Simulation summary

Calculations on the band of the antisymmetric deformation of CH3 bonded to Ga (2 modes per cell) at the reacting site after the step AlMe2* → AlMe* + Me* (earlier: AlMe3 monomer dissociates at its bond to Me) on clean amorphous InGaZnO₄ surface (1.2 nm² cell) with DFT-PBEsol (remark: such values missed their lab check in r2SCAN+rVV10; one small patch, and a learned potential made the glass; the product may have lower forms) yield an intensity-weighted band center in the harmonic approximation of 1380 1/cm.
With DFT-PBEsol, we obtain for the band of the bend of OH bonded to two Al (mixed with the Al-O stretch of OH bonded to two Al; the 3rd highest in wavenumber of 3 such; one mode per cell) at the reacting site after the step Ru(chd)(CO)3 → Ru(chd)(CO)2* + CO (chd = 1,3-cyclohexadiene) on surface-hydroxylated α-Al₂O₃(0001) with bridge-bonded OH at an areal density of 15.3 nm⁻² (1.4 nm² cell) (remark: such values missed their lab check in r2SCAN+rVV10; the product may have lower forms; less sure, as it couples to atoms that were held) a vibrational frequency in the harmonic approximation of 651 1/cm.
With DFT-PBEsol, we obtain for the band of the antisymmetric deformation of CH3 bonded to C (mixed with the scissor of CH2 bonded to C and N; antisymmetric deformation of CH3 bonded to N; 8 modes per cell) at the reacting site after the step Si-H* + Hf(NEtMe)4 → Si-Hf(NEtMe)3* + HNEtMe on hydrogen-covered (100) face of Si₀.₅Ge₀.₅ (2×1 phase, one H bound to each dimer atom) (1.2 nm² cell) (remark: one random arrangement of the alloy; the product may have lower forms) an intensity-weighted band center in the harmonic approximation of 1411 1/cm.
With rev-vdW-DF2, we obtain for the band of the antisymmetric C-H stretch of CH3 bonded to N (mixed with the antisymmetric C-H stretch of CH3 bonded to C; the higher in wavenumber of 2 such; 2 modes per cell) at the reacting site after the step N-H* + Mo(NtBu)2(NMe2)2 → N-Mo(NtBu)2(NMe2)* + HNMe2 on β-Si3N4(0001) with 6.0 NH2 and 6.0 NH per nm² (1.5 nm² cell) (remark: such values missed their lab check in r2SCAN+rVV10; the product may have lower forms) an intensity-weighted band center in the harmonic approximation of 3005 1/cm.